Computed values

* phosphorus triiodide in R-3, no. 148: PBE+D3(BJ) harmonic average of the effective mass of holes over crystal directions 1.407 m₀, G_VRH 8.70 GPa, aggregate Young's modulus Y (VRH) 19.12 GPa, C11 27.17 GPa, C12 3.49 GPa, C13 0.85 GPa
* Al3BiO6 in R3, no. 146: SCAN harmonic average of the effective mass of holes over crystal directions 1.703 m₀
* rock salt strontium sulfide in Fm-3m, no. 225: r2SCAN harmonic average of the effective mass of holes over crystal directions 0.558 m₀
* sphalerite zinc telluride: GLLB-SC harmonic average of the effective mass of holes over crystal directions 0.201 m₀; vs experimental value: hole mass = 0.68 m_e
* CdCu2S4Ti in I-42m, no. 121: r2SCAN harmonic average of the effective mass of holes over crystal directions 1.068 m₀
* rubidium cadmium bromide in Pm-3m, no. 221: PBEsol (remark: doubtful) harmonic average of the effective mass of holes over crystal directions 0.455 m₀
* Sn2GeSiO8 in Imm2: PBEsol harmonic average of the effective mass of holes over crystal directions 1.350 m₀, G_VRH 97.57 GPa, aggregate Young's modulus Y (VRH) 253.2 GPa
* BiSb2ScTe6 in Cm, no. 8: rVV10 (remark: doubtful) harmonic average of the effective mass of holes over crystal directions 0.693 m₀
* Cd3HgZnTe5 in Cm: r2SCAN harmonic average of the effective mass of holes over crystal directions 0.177 m₀
* ordered Mg0.5Zn0.5Sn0.5Ge0.5O3 in R3, no. 146: LDA harmonic average of the effective mass of holes over crystal directions 2.141 m₀
* Al2InN6Sc3 in C2/m, no. 12: mBJ harmonic average of the effective mass of holes over crystal directions 0.651 m₀
* InGaSe2 in P3m1, sheet, 4 layers: LDA harmonic average of the effective mass of holes over crystal directions 1.383 m₀
* Hf3S4Se2 in Cm, no. 8, 2D sheet, 1 layer: vdW-DF-cx harmonic average of the effective mass of holes over crystal directions 0.211 m₀
* ordered BiSbS1.5Se1.5 in Cm, no. 8: LDA (remark: doubtful: the gap is so narrow that the bands may be inverted) harmonic average of the effective mass of holes over crystal directions 0.336 m₀
* ordered Cd0.4Hg0.4Zn0.2S in Imm2, no. 44: PBEsol harmonic average of the effective mass of holes over crystal directions 0.152 m₀, G_VRH 18.90 GPa, aggregate Young's modulus Y (VRH) 51.61 GPa, VRH Poisson's ratio 0.365, longitudinal wave velocity of the polycrystalline aggregate 3.879 km/s
* aluminum tantalate in Cmmm, no. 65: PBEsol harmonic average of the effective mass of holes over crystal directions 1.640 m₀